First-principles data

Fm-3m SrCl2(110) on I222 Ag2BaSnS4(001) was studied in r²SCAN+rVV10, where its ideal work of separation equals 0.371 J m-2, its closest atomic contact across the interface equals 3.00 angstrom and its interface dipole (ID) equals -0.702 eV.
TiNiAl (Cmcm) (partner: sapphire(0001)) was studied in PBEsol, where its PBEsol work of adhesion on sapphire(0001) equals 2.35 J m-2 and its wetting ratio on sapphire(0001) (PBEsol) equals 0.56.
Within r2SCAN, Zr3P (Pnma) is found to have a shear modulus of 61 GPa and a Young's modulus of 157 GPa.
Within r2SCAN, LuB3 (Pmma) is found to have an E_f of -0.59 eV atom⁻¹.
TlSrInO4 (P21/m) was studied in r2SCAN, where its atomic volume equals 13.9 Å³ per atom.
Within r²SCAN+rVV10 with HSE06 band edges, the KBr(100)/AgScSe2(10-10) interface is found to have a ΔE_v (KBr relative to AgScSe2) of -1.89 eV and a ΔE_c (KBr relative to AgScSe2) of 2.27 eV.
the CaO(100)/In2Ge2O7(110) interface, lattice match 2 was studied in r²SCAN+rVV10 with HSE06 band edges, where its ΔE_v (CaO relative to In2Ge2O7) equals 1.19 eV and its ΔE_c (CaO relative to In2Ge2O7) equals 2.63 eV.
Within r2SCAN, TiTa3V3Cr5 (Pm) is found to have a magnetization M of 0.00 Bohr magnetons per atom.